{"formula": "Ni3Si4", "sg": "R-3m", "xc": "G₀W₀@r²SCAN", "τe at 2 eV (G₀W₀) [fs]": 14.3, "G0W0 electron inelastic scattering length at 2 eV [nm]": 11.9, "G0W0 electron inelastic scattering length at 5 eV [nm]": 2.5, "G0W0 quasiparticle lifetime of holes 2 eV below the Fermi level [fs]": 8.7, "G0W0 hole inelastic mean free path at 2 eV [nm]": 1.5}
{"formula": "BNi2", "sg": "I4/mcm", "xc": "G₀W₀@r²SCAN", "τe at 2 eV (G₀W₀) [fs]": 5.7, "G0W0 electron inelastic scattering length at 2 eV [nm]": 3.4, "G0W0 electron inelastic scattering length at 5 eV [nm]": 1.4, "G0W0 quasiparticle lifetime of holes 2 eV below the Fermi level [fs]": 2.1, "G0W0 hole inelastic mean free path at 2 eV [nm]": 0.3}
{"formula": "Pd4Ti3", "sg": "I4/mmm", "xc": "G₀W₀@r²SCAN", "τe at 2 eV (G₀W₀) [fs]": 4.5, "G0W0 electron inelastic scattering length at 2 eV [nm]": 0.66, "G0W0 electron inelastic scattering length at 5 eV [nm]": 0.8, "G0W0 quasiparticle lifetime of holes 2 eV below the Fermi level [fs]": 7.8, "G0W0 hole inelastic mean free path at 2 eV [nm]": 1.5}
{"formula": "Pt5Ge", "sg": "C2/m", "xc": "G₀W₀@r²SCAN", "τe at 2 eV (G₀W₀) [fs]": 7.3, "G0W0 electron inelastic scattering length at 2 eV [nm]": 4.9, "G0W0 electron inelastic scattering length at 5 eV [nm]": 1.6, "G0W0 quasiparticle lifetime of holes 2 eV below the Fermi level [fs]": 3.3, "G0W0 hole inelastic mean free path at 2 eV [nm]": 0.6}
{"formula": "Bi2Ti3", "sg": "P4/nmm", "case": "start: r²SCAN", "xc": "G₀W₀@r²SCAN", "τe at 2 eV (G₀W₀) [fs]": 4.0, "G0W0 electron inelastic scattering length at 2 eV [nm]": 0.6, "G0W0 quasiparticle lifetime of holes 2 eV below the Fermi level [fs]": 2.8, "G0W0 hole inelastic mean free path at 2 eV [nm]": 0.6, "G0W0 electron inelastic scattering length at 5 eV [nm]": 0.4}
{"formula": "CNTa4", "sg": "P-3m1", "xc": "G₀W₀@r²SCAN", "τe at 2 eV (G₀W₀) [fs]": 10.3, "G0W0 electron inelastic scattering length at 2 eV [nm]": 5.3, "G0W0 electron inelastic scattering length at 5 eV [nm]": 0.7, "G0W0 quasiparticle lifetime of holes 2 eV below the Fermi level [fs]": 14.9, "G0W0 hole inelastic mean free path at 2 eV [nm]": 4.4}
{"formula": "In2NSr4", "sg": "I41/amd", "xc": "G₀W₀@r²SCAN", "τe at 2 eV (G₀W₀) [fs]": 6.5, "G0W0 electron inelastic scattering length at 2 eV [nm]": 1.9, "G0W0 electron inelastic scattering length at 5 eV [nm]": 0.4, "G0W0 quasiparticle lifetime of holes 2 eV below the Fermi level [fs]": 3.8, "G0W0 hole inelastic mean free path at 2 eV [nm]": 1.1}
{"formula": "cubic CuS4Ti2", "xc": "G₀W₀@r²SCAN", "τe at 2 eV (G₀W₀) [fs]": 2.0, "G0W0 electron inelastic scattering length at 2 eV [nm]": 0.4, "G0W0 electron inelastic scattering length at 5 eV [nm]": 1.45, "G0W0 quasiparticle lifetime of holes 2 eV below the Fermi level [fs]": 7.0, "G0W0 hole inelastic mean free path at 2 eV [nm]": 1.1}
{"formula": "GeMgPt2", "sg": "Cmcm", "xc": "G₀W₀@r²SCAN", "τe at 2 eV (G₀W₀) [fs]": 11.4, "G0W0 electron inelastic scattering length at 2 eV [nm]": 8.7, "G0W0 electron inelastic scattering length at 5 eV [nm]": 2.7, "G0W0 quasiparticle lifetime of holes 2 eV below the Fermi level [fs]": 11.1, "G0W0 hole inelastic mean free path at 2 eV [nm]": 3.5}
{"formula": "Co2Ge2Sr", "sg": "I4/mmm", "case": "start: r²SCAN", "xc": "G₀W₀@r²SCAN", "τe at 2 eV (G₀W₀) [fs]": 4.7, "G0W0 electron inelastic scattering length at 2 eV [nm]": 3.0, "G0W0 quasiparticle lifetime of holes 2 eV below the Fermi level [fs]": 3.9, "G0W0 hole inelastic mean free path at 2 eV [nm]": 0.6, "G0W0 electron inelastic scattering length at 5 eV [nm]": 1.4}
{"formula": "Y5InSe4", "sg": "I4/m", "xc": "G₀W₀@r²SCAN", "τe at 2 eV (G₀W₀) [fs]": 5.9, "G0W0 electron inelastic scattering length at 2 eV [nm]": 2.5, "G0W0 electron inelastic scattering length at 5 eV [nm]": 0.7}
{"formula": "AgZn3", "sg": "P63/mmc", "xc": "G₀W₀@r²SCAN", "τe at 2 eV (G₀W₀) [fs]": 23.7, "G0W0 electron inelastic scattering length at 2 eV [nm]": 26.8, "G0W0 electron inelastic scattering length at 5 eV [nm]": 4.8, "G0W0 quasiparticle lifetime of holes 2 eV below the Fermi level [fs]": 12.7, "G0W0 hole inelastic mean free path at 2 eV [nm]": 15.6}